Crystal, Symmetry, Case, Method, Remark, Result
densified SiO₂ glass, -, "one Xe atom, closest guest–host pair Xe···O at 2.68 Å, in one cell's bottleneck, bounded by a ring of 9 Si plus 9 O and centred 1.83 Å from the nearest atom of the glass without the guest", r2SCAN+rVV10, the glass is a bond-switching model, jump distance 5.0 angstrom; largest net atomic displacement in the glass network on barrier crossing 1.1 angstrom; single-hop migration barrier from the shallower site (coarser settings) 0.72 eV; single-hop migration barrier from the deeper site (coarser settings) 3.94 eV
clean Si(001)-(2×1) capped with a single atomic layer of Ge, -, "reaction Si2H6(g) → Si2H5* + H* (dissociative adsorption) at the two atoms of one dimer (bare Ge and bare Ge), surface supercell of 2.36 nm²", r2SCAN+rVV10, not checked against measurements, E_ads of the unreacted molecule (negative = bound) -0.57 eV; E(product) − E(separated reactants) -1.84 eV
clean (110)-oriented RuAl surface, -, "surface Ru atom (bonded to 6 Al and 4 Ru, and to Cl of the adsorbate; 0.1 Å above the adsorbate-free surface's top heavy atom; one of 2 alike) beside intact adsorbed SiH2Cl2, surface coverage 1.00 nm⁻²", PBEsol ΔSCF on r2SCAN+rVV10 geometries, "its lab check passed, but had no case like this; at best metastable, as a reacted form is lower", XPS chemical shift of Ru 3d5/2 from the substrate component 0.02 eV
C, Fd-3m, "in tension along [210], other stresses relaxed", r²SCAN, not checked against measurements; approximate; only a few wavevectors were tested, "ideal strength (true stress, limited by elastic instability) 126.8 GPa; tensile engineering strain at first instability 19.9 %"
non-crystalline Si₃N₄ with 4.3 surface NH₂ and 4.3 surface NH per square nanometer, -, "reaction Ru(tmm)(CO)3 → RuC7H6O3(NH2)* (in which the surface's Si-N bond parts, with what it took from the surface in brackets; Ru(tmm)(CO)3 = tricarbonyl(trimethylenemethane)ruthenium), supercell area of 1.16 nm²", HSE06-D3(BJ)//r2SCAN+rVV10, not checked against measurements; its edge-sharing tetrahedra may be unusually reactive; one patch of a glass that a learned potential made; the slab has a lower form, energy change of reaction from isolated reactants to adsorbed products -0.72 eV
SiF₃(a) → SiF₂(a) + F(a) on the Ir(211) facet, -, -, harmonic transition-state theory on rev-vdW-DF2, this method missed its lab check on barriers, log₁₀ of the forward rate constant kf (s⁻¹) at 200 °C 1.7; log₁₀ of the forward rate constant kf (s⁻¹) at 300 °C 3.6; log₁₀ of the forward rate constant kf (s⁻¹) at 400 °C 4.9; base-10 logarithm of the per-site reverse rate constant in s⁻¹ at 300 °C and unit coverages 7.2
organosilicate glass (SiCOH) with CH3/Si = 2/3 (Si₂₇C₁₈O₄₅H₅₄ model), -, "one Cl2 molecule, closest guest–host pair Cl···H at 2.47 Å, in one cell's bottleneck centred 1.74 Å from the nearest atom of the glass without the guest", r2SCAN+rVV10, "not checked against measurements; the glass is a bond-switching model; for the intact gas, which may also react with the glass; what the saddle joins is unconfirmed; a lower path may be missing; the top is approximate, as no saddle converged", "bottleneck energy of the easiest permeation path through the glass, relative to the permeant in vacuum 0.32 eV; percolation barrier for diffusion through the glass, measured from the deepest site 0.79 eV; ZPE correction to the activation energy of permeation 0.03 eV"
*TaNBr₄ + *H → *TaNBr₃ + *HBr step over N-terminated ε-phase TaN(101̄1), -, -, harmonic transition-state theory on r2SCAN+rVV10//rev-vdW-DF2, "the same calculation in rev-vdW-DF2 missed its lab check on barriers; close to its periodic image, so may depend on the cell's size; the barrier may be far too high, as the path may not begin at the reactant's lowest pose; only an estimate, as no saddle converged", "log10 of the forward rate constant in s⁻¹ at 200 °C, per site at unit coverages -24.6; log10 of the forward rate constant in s⁻¹ at 300 °C, per site at unit coverages -18.0; log10 of the forward rate constant in s⁻¹ at 400 °C, per site at unit coverages -13.4; base-10 logarithm of the per-site reverse rate constant in s⁻¹ at 300 °C and unit coverages -5.8"
"bare CoSi2(111), ending in a Si-Co-Si trilayer", -, "Cl atom (bonded to Si of the surface) of reacted ClF3 (split into Cl (on Si) and 3 × F (on Si)), coverage 0.91 per nm²", r2SCAN+rVV10, other products may be lower, r(Cl_ads–Si_surf) 2.06 angstrom; vertical offset Δz from the highest non-H atom of the pre-adsorption surface 1.9 angstrom
amorphous 5:1:6 indium-gallium-zinc oxide, -, "O atom (bonded to 4 Zn; 2.61 Å from the defect) at an O vacancy (charge +2; the missing O was bonded to 1 In, 1 Ga and 2 Zn; nearest metals Zn at 2.0 Å, Ga at 2.1 Å, In at 2.3 Å, Zn at 2.8 Å and Zn at 3.0 Å)", HSE06 on r2SCAN geometries, such values missed their lab check; a learned potential made the glass, nuclear quadrupole coupling constant C_Q of ¹⁷O -2.12 MHz
dysprosium-doped wurtzite AlN (4.17% of cation sites), -, "relaxed lattice parameters and positions (zero stress), one Al₄₆Dy₂N₄₈ SQS, no configurational averaging", r2SCAN+rVV10, -, effective coordination number around Al 4.0; mean interatomic distance from Al to its bonded neighbors 1.894 angstrom; effective coordination number around Dy 4.0; mean interatomic distance from Dy to its bonded neighbors 2.183 angstrom; effective coordination number around N 3.9; mean interatomic distance from N to its bonded neighbors 1.897 angstrom
breakdown of CHCHCHC already adsorbed on platinum (111) into CHCHC* and CH*, -, -, rev-vdW-DF2, this method missed its lab check, reaction barrier measured from the adsorbed reactant 1.16 eV